Simulation summary

Task: estimate the HSE06 result for Sn2W8Se13S16 in P-1.
Answer: calculated energy band gap 1.11 eV